{"formula": "SrAuTeF", "sg": "#129", "xc": "PBEsol+D3", "formation enthalpy [eV/atom]": -1.88}
{"formula": "silver lithium iridium hydride AgLi2IrH6", "sg": "#164", "xc": "DFT-LDA", "formation enthalpy [eV/atom]": -0.38}
{"formula": "intermetallic RhCo2Ni2Al5", "sg": "#123", "xc": "DFT (PBEsol)", "formation enthalpy [eV/atom]": -0.72}
{"formula": "copper manganese indium sulfide CuMn2InS4", "sg": "#121", "xc": "DFT (PBEsol)", "formation enthalpy [eV/atom]": -0.54}
{"formula": "barium magnesium oxide BaMgO2", "sg": "#129", "xc": "r2SCAN meta-GGA", "formation enthalpy [eV/atom]": -2.89}
{"formula": "Hg2Tl4SeTe", "sg": "P2/m", "xc": "DFT (PBEsol)", "formation enthalpy [eV/atom]": -0.17}
{"formula": "Ag2CdSnSe3Te", "sg": "#8", "xc": "MACE-MPA-0+D3(BJ) (machine-learned potential)", "formation enthalpy [eV/atom]": -0.26}
{"formula": "PdAgSn", "sg": "P4/nmm", "xc": "DFT (PBEsol)", "formation enthalpy [eV/atom]": -0.26}
{"formula": "tungsten aluminum fluoride WAlF6", "sg": "#225", "xc": "r2SCAN meta-GGA", "formation enthalpy [eV/atom]": -2.74}
{"formula": "Cu2CdPbSeS3", "sg": "#1", "xc": "SevenNet-l3i5 (machine-learned potential)", "formation enthalpy [eV/atom]": -0.33}
{"formula": "cadmium tin chloride CdSnCl6", "sg": "#148", "xc": "r2SCAN meta-GGA", "formation enthalpy [eV/atom]": -1.16}
{"formula": "SrNi2Ge2", "sg": "I4/mmm", "xc": "r2SCAN meta-GGA", "formation enthalpy [eV/atom]": -0.53}
{"formula": "hafnium cobalt germanide HfCo4Ge3", "sg": "#139", "xc": "AM05", "formation enthalpy [eV/atom]": -0.34}
{"formula": "palladium platinum boride PdPtB", "sg": "#8", "xc": "r2SCAN meta-GGA", "formation enthalpy [eV/atom]": -0.31}
{"formula": "tantalum telluride TaTe2", "sg": "#205", "xc": "r2SCAN+rVV10", "formation enthalpy [eV/atom]": 0.01}
{"formula": "intermetallic FePtPdNi5", "sg": "#123", "xc": "DFT (PBEsol)", "formation enthalpy [eV/atom]": -0.03}